## fluorinated α-Al2O3 (0001) surface with an F coverage of 10.2 nm⁻², ligand transfer F* + Al(C2H5)3 → C2H5* + AlF(C2H5)2, which hands C2H5 to a top Al atom (originally bonded to 2 O and 2 F), 1.37 nm² supercell
rev-vdW-DF2//r²SCAN+rVV10 results
remark: not checked against measurements; the starting site has a lower form
energy of the most strongly bound state found relative to the separated reactants: -2.32 eV
ΔE_rxn from the most strongly bound state found to the separated products: 1.78 eV

## fivefold-coordinated site on GaF3(01-12), ligand transfer F* + SOCl2 → Cl* + SOFCl, which hands Cl to a top Ga atom (originally bonded to 5 F), 2.01 nm² supercell
RPBE//r²SCAN+rVV10 results
remark: not checked against measurements
energy of the most strongly bound state found relative to the separated reactants: -0.25 eV